Computed values

SevenNet-0 (machine-learned potential) predicts that PdCu2Te6 in P-31m has a volume of 24 Å³/atom.